formula & case & functional & remark & result \\
\hline
reaction Al(CH3CH(CH2)CH3)(acac)* → Al(acac)* + CH3CH(CH2)CH3* on Al-terminated θ-CuAl2(001) & acac: acetylacetonate & RPBE//rev-vdW-DF2 & - & E_TS − E_IS, with the adsorbed reactant as initial state 1.23 eV \\
surface reaction CH2CHCHC_ads → CHCHCHC_ads + H_ads on single-crystal Rh(211) & - & r2SCAN+rVV10//rev-vdW-DF2 & the same calculation in rev-vdW-DF2 missed its lab check; the slab's lower magnetic state isn't used & E_TS − E_IS, with the adsorbed reactant as initial state 0.54 eV \\
the reaction Ir(acac)(CO)2* → Ir(CO)2* + acac* on Ir(111) & acac: acetylacetonate & RPBE//rev-vdW-DF2 & a much lower path may exist; DFT didn't follow the whole path & E_TS − E_IS, with the adsorbed reactant as initial state 1.47 eV; apparent activation barrier, referenced to the gas-phase reactant 0.50 eV \\
Hf(HCl)NCl2(a) → HfNCl2(a) + HCl(a), HfN(100), Hf/N termination & - & r2SCAN+rVV10//rev-vdW-DF2 & the same calculation in rev-vdW-DF2 missed its lab check; freeing the products takes more than this barrier; a reactant or product has no intact minimum & E_TS − E_IS, with the adsorbed reactant as initial state 0.10 eV \\
the reaction BH2N(CH3)2* → N(CH3)2* + BH2* on Mo(110) & - & r2SCAN+rVV10//rev-vdW-DF2 & the same calculation in rev-vdW-DF2 missed its lab check & E_TS − E_IS, with the adsorbed reactant as initial state 1.26 eV; apparent activation barrier, referenced to the gas-phase reactant -1.51 eV \\
SiH3N(CH3)2(ads) → SiH2N(CH3)2(ads) + H(ads) on Si-terminated TaSi2(10-12) & - & optB88-vdW//rev-vdW-DF2 & the same calculation in rev-vdW-DF2 missed its lab check & E_TS − E_IS, with the adsorbed reactant as initial state 0.12 eV; apparent activation barrier, referenced to the gas-phase reactant -1.36 eV \\
Mo(HF)NF2* → MoNF2* + HF* on the Mo/N-terminated β-Mo2N(001) surface & - & rev-vdW-DF2 & this method missed its lab check & E_TS − E_IS, with the adsorbed reactant as initial state 0.30 eV \\
the reaction HCO* → CH* + O* on Si-terminated IrSi(011) (axes b < a < c) & - & rev-vdW-DF2 & this method missed its lab check & E_TS − E_IS, with the adsorbed reactant as initial state 1.26 eV \\
the reaction CH3NCH2* → CH2NCH2* + H* on Si-terminated tetragonal WSi2(112) & - & rev-vdW-DF2 & this method missed its lab check; the surface itself rearranges & E_TS − E_IS, with the adsorbed reactant as initial state 0.67 eV \\
surface reaction CH3CH(CH3)OH_ads → CH3CH(CH2)OH_ads + H_ads on single-crystal Cu(111) & - & r2SCAN+rVV10//rev-vdW-DF2 & the same calculation in rev-vdW-DF2 missed its lab check & E_TS − E_IS, with the adsorbed reactant as initial state 1.39 eV; apparent activation barrier, referenced to the gas-phase reactant 0.67 eV \\
surface reaction TaNI2(ads) → TaI2(ads) + N(ads) on ε-TaN(10-11) with N termination & - & rev-vdW-DF2 & this method missed its lab check & E_TS − E_IS, with the adsorbed reactant as initial state 1.42 eV \\
conversion of the ring substituent C(CH)(CH2) to C(C)(CH2) in adsorbed cyclo[C(C(CH)(CH2))CCHC(CH2)CHCH], with release of H* onto Ru(10-15) & - & r2SCAN+rVV10//rev-vdW-DF2 & the same calculation in rev-vdW-DF2 missed its lab check & E_TS − E_IS, with the adsorbed reactant as initial state 0.96 eV \\
loss of one H atom from adsorbed CH3OH to the Al/Co-terminated CoAl(110) surface, leaving CH2OH* and H* & - & r2SCAN+rVV10//rev-vdW-DF2 & the same calculation in rev-vdW-DF2 missed its lab check; the slab's lower magnetic state isn't used & E_TS − E_IS, with the adsorbed reactant as initial state 0.53 eV; apparent activation barrier, referenced to the gas-phase reactant -0.12 eV \\
the reaction SiI3N(C(CH3)(NCH3))(CH3)* → SiI2N(C(CH3)(NCH3))(CH3)* + I* on Ru/Si-terminated CsCl-type RuSi(110) & - & optB88-vdW//rev-vdW-DF2 & the same calculation in rev-vdW-DF2 missed its lab check; a lower, chelated state may have been missed & E_TS − E_IS, with the adsorbed reactant as initial state 0.10 eV \\
the reaction CH3NH* → CH2NH* + H* on Co/Si-terminated CoSi(100) & - & r2SCAN+rVV10//rev-vdW-DF2 & the same calculation in rev-vdW-DF2 missed its lab check; the slab's lower magnetic state isn't used & E_TS − E_IS, with the adsorbed reactant as initial state 0.81 eV \\
elementary step SiF2(CH3)2* + * → SiF2CH3* + CH3* on W(110) & - & optB88-vdW//rev-vdW-DF2 & the same calculation in rev-vdW-DF2 missed its lab check; the saddle is mainly another motion than the bond's breaking & E_TS − E_IS, with the adsorbed reactant as initial state 0.79 eV; apparent activation barrier, referenced to the gas-phase reactant 0.26 eV \\
the reaction SiHN(CH3)2* → SiN(CH3)2* + H* on Ni/Si-terminated NiSi(111) & - & rev-vdW-DF2 & this method missed its lab check & E_TS − E_IS, with the adsorbed reactant as initial state 0.65 eV \\
breakup of surface-bound TiNI2 into surface-bound TiI2 and N fragments on (100)-oriented, N/Ti-terminated TiN & - & r2SCAN+rVV10//rev-vdW-DF2 & the same calculation in rev-vdW-DF2 missed its lab check; a much lower path may exist & E_TS − E_IS, with the adsorbed reactant as initial state 3.64 eV \\
the reaction AlCl* → Al* + Cl* on Ni(111) & - & optB88-vdW//rev-vdW-DF2 & the same calculation in rev-vdW-DF2 missed its lab check & E_TS − E_IS, with the adsorbed reactant as initial state 0.88 eV; apparent activation barrier, referenced to the gas-phase reactant -2.03 eV \\
decomposition of surface-bound CHNCH to surface-bound HCN and CH on silicon-terminated CoSi2(111) & - & optB88-vdW//rev-vdW-DF2 & the same calculation in rev-vdW-DF2 missed its lab check & E_TS − E_IS, with the adsorbed reactant as initial state 1.08 eV \\
reaction SiCl2I2* → SiCl2I* + I* on Si-terminated ZrSi2(021) (axes c < a < b) & - & optB88-vdW//rev-vdW-DF2 & the same calculation in rev-vdW-DF2 missed its lab check; the saddle is mainly another motion than the bond's breaking; the top lies below the separated reactants or products & E_TS − E_IS, with the adsorbed reactant as initial state -0.07 eV; apparent activation barrier, referenced to the gas-phase reactant -0.85 eV \\
loss of one Cl atom from adsorbed AlCl2F to the Al/Ni-terminated NiAl(110) surface, leaving AlClF* and Cl* & - & optB88-vdW//rev-vdW-DF2 & the same calculation in rev-vdW-DF2 missed its lab check & E_TS − E_IS, with the adsorbed reactant as initial state 0.38 eV; apparent activation barrier, referenced to the gas-phase reactant -1.45 eV \\
the reaction Al(N(CH3)2)F2* → AlF2* + N(CH3)2* on Al-terminated γ-TiAl(110) & - & r2SCAN+rVV10//rev-vdW-DF2 & the same calculation in rev-vdW-DF2 missed its lab check; the slab's lower magnetic state isn't used & E_TS − E_IS, with the adsorbed reactant as initial state 1.09 eV; apparent activation barrier, referenced to the gas-phase reactant -1.72 eV \\
the reaction CH3CH2CH* → CH3CH2C* + H* on Al/Sc-terminated Al3Sc(111) & - & rev-vdW-DF2 & this method missed its lab check & E_TS − E_IS, with the adsorbed reactant as initial state 1.29 eV \\